Computed values

Q: What does binary-encounter-Bethe (BEB) theory on G0W0 levels//ωB97X-D3(BJ) give for gaseous Se(SiMe3)Cl (name: chloro(trimethylsilyl)selenium) (remark: not checked against measurements)?
A: The total electron impact ionisation cross-section at 70 eV is 21.1 Å², the total electron impact ionisation cross-section at 100 eV is 19.9 Å², the total electron impact ionisation cross-section at 200 eV is 15.1 Å², the total electron impact ionisation cross-section at 500 eV is 8.54 Å² and the total electron impact ionisation cross-section at 1000 eV is 5.10 Å².

Task: estimate the LDA result for perovskite BaTiO3 with 2 Na for Ba and 2 Nb for Ti in 8 formula units (one quasi-random cell, stress-free, space group Cm, pseudocubic axes a ≤ b ≤ c) (remark: not checked against measurements; the cell is polar, so this may be a frozen ferroelectric's response; includes local shifts around the defects).
Answer: ionic dipole moment per unit volume from formal charges 18.5 μC/cm2

Task: estimate the r2SCAN result for a suspended 0.63 nm diameter [110]-oriented nanowire of Os2Al3 (space group No. 139) (longitudinal transport at 300 K, one 10-atom Al6Os4 unit per period) (remark: not checked against measurements; magnetic here, unlike the bulk, perhaps spuriously; functionals differ widely on its moments; another spin state competes).
Answer: ballistic conductance G_b 2.98 G₀, specific ballistic conductance G_b/A 0.741 ×10¹⁵ S/m², ratio of ballistic conductance per cross-sectional area to that of the bulk 1.33, conductivity normalised by its bulk value at the same constant τ 1.20 and ratio of majority-spin to total ballistic conductance 49 %

Q: What does PBEsol give for a B adatom on W(211) (remark: not checked against measurements)?
A: The E_ad, free-atom reference (negative for exothermic adsorption) is -6.863 eV.

Q: What does HSE06 give for nitrogen on the oxygen site (NO) in zircon-type HfSiO4 (M_tot = 1 μ_B at q = +2, M_tot = 0 μ_B at q = +1, metastable state at q = +2) (remark: one charge is never the lowest (negative U); the same atoms are lower as another defect; the spin is unsure; such values missed their lab check)?
A: The emission FWHM at 0 K for electron capture in charge state +2 is 0.63 eV.

Q: What does HSE06 give for sodium on the aluminum site (NaAl) in InAlP2 (space group No. 115) (chemical potentials referenced to the elemental phases) (remark: not checked against measurements)?
A: The formation energy at the VBM for charge state -2 is 4.83 eV.

Q: What does HISS give for N replacing O, plus added H, near the interface of an amorphous HfO2 layer on amorphous In2O3 (5.5 angstroms inside the In2O3 (amorphous) from interface 1) (remark: one site in one model; one charge is only metastable; the glass itself may hold the carrier; the passivant doesn't stay bonded at the defect; a nearby site is lower; a lower state of another sort isn't counted; includes a wider rearrangement of the stack; an unsure charge correction; the same calculation in HSE06 missed its lab check)?
A: The (+5/+4) charge transition level above the a-In2O3 VBM is 3.63 eV.

Q: What does DD-PBE0 on HSE06 geometries give for palladium on the zirconium site (PdZr) in monoclinic ZrO2 (space group No. 14) (charge -3, spin 1/2, about C1 symmetry, nucleus: Zr with 7 O at 1.96 to 2.31 Å, 3.69 Å from the atom with the most spin)?
A: The net unpaired spin inside the atomic Voronoi polyhedron is 0.009 electrons.